{"compound": "Mg4TeSe3", "space_group": "P63mc", "method": "r²SCANh", "enthalpy of formation [eV atom⁻¹]": -1.40}